Task: estimate the HSE06 result for the (Ga(Al)–N(O)) defect complex in θ-Al₂O₃ in C2/m (charge 0, spin 1/2, on the Al site with 4 O at a mean 1.77 Å and the O site with 3 Al at a mean 1.79 Å, about C1 symmetry, nucleus: O with 3 Al at 1.76 to 1.88 Å, 2.9 Å from the atom with the most spin).
Answer: ¹⁷O HFC principal value A_ii (lowest in magnitude) -0.34 MHz, intermediate-magnitude principal value of the ¹⁷O hyperfine tensor -0.35 MHz, ¹⁷O A-tensor eigenvalue of largest magnitude -11.7 MHz and core contribution to the ¹⁷O Fermi contact term 2.87 MHz

Task: estimate the HSE06 result for the (Sn(Hf)–Oᵢ) defect complex in monoclinic HfO₂ in P2₁/c (charge -1, spin 1/2, about C1 symmetry, nucleus: O with 2 O at 2.04 to 2.31 Å and 3 Hf at 2.10 to 2.34 Å, part of the defect and with the most spin) (remark: this charge is never the stable one).
Answer: ¹⁷O HFC principal value A_ii (lowest in magnitude) 41.5 MHz, intermediate-magnitude principal value of the ¹⁷O hyperfine tensor 42.5 MHz, ¹⁷O A-tensor eigenvalue of largest magnitude -251 MHz and core contribution to the ¹⁷O Fermi contact term 84.9 MHz

Q: What does HSE06 give for the (Sc(Zr)–Ti(Zr)) defect complex in monoclinic ZrO₂ (charge 0, spin 1/2, about C1 symmetry, nucleus: O with 3 Zr at 2.06 to 2.23 Å, 2.59 Å from the atom with the most spin) (remark: a lower, rearranged state exists)?
A: The ¹⁷O HFC principal value A_ii (lowest in magnitude) is -2.27 MHz, the intermediate-magnitude principal value of the ¹⁷O hyperfine tensor is -2.86 MHz, the ¹⁷O A-tensor eigenvalue of largest magnitude is -49.0 MHz and the core contribution to the ¹⁷O Fermi contact term is 13.2 MHz.

Q: What does HSE06 give for Sr on Hf's site next to W on Hf's site in HfZrO4 in Pc (polar orthorhombic phase, Hf and Zr in alternate (001) planes, charge -2, spin 1, about C1 symmetry, nucleus: O with 1 W at 2.07 Å, 1 Hf at 2.13 Å and 1 Zr at 2.15 Å, 2.07 Å from the atom with the most spin)?
A: The ¹⁷O HFC principal value A_ii (lowest in magnitude) is -0.61 MHz, the intermediate-magnitude principal value of the ¹⁷O hyperfine tensor is 0.67 MHz, the ¹⁷O A-tensor eigenvalue of largest magnitude is 6.03 MHz and the core contribution to the ¹⁷O Fermi contact term is 1.14 MHz.

Q: What does HSE06 give for the (Mg(Ga)–Zn(Ga)) defect complex in β-Ga₂O₃ (charge 0, spin 1, on the Ga site with 4 O at a mean 1.84 Å and the Ga site with 6 O at a mean 2.00 Å, about C1 symmetry, nucleus: O with 3 Ga at 1.86 to 2.00 Å, 2.49 Å from the atom with the most spin) (remark: the ground state is unsure)?
A: The ¹⁷O HFC principal value A_ii (lowest in magnitude) is -5.10 MHz, the intermediate-magnitude principal value of the ¹⁷O hyperfine tensor is -5.22 MHz, the ¹⁷O A-tensor eigenvalue of largest magnitude is -41.3 MHz and the core contribution to the ¹⁷O Fermi contact term is 10.2 MHz.